Within DFT-LDA, a thin film exposing the (110) face of CrIr4 (about 8 Å thick ({210} on the underlying cubic axes)) (remark: doubtful) is found to have a WF of 5.31 eV.
Within DFT (PBEsol), PdPt2F9 (P321, No. 150) is found to have a V/N of 14.8 Å³ per atom.
Within DFT (r2SCAN), KTlAu2Te2 (P-3m1) is found to have a V/N of 30.9 Å³ per atom.
Within WC, arsenic on the tellurium site in Cd3ZnSe3Te (R3m, No. 160) (1 in 4) (remark: doubtful: it includes the strain energy of another functional's geometry) is found to have a ΔE_sub of 1.42 eV.